Within HSE06@PBE, rhombohedral InBN₂ (R3m, rhombohedral) is found to have a calculated smallest valence-to-conduction band gap at the same k-point of 1.894 eV.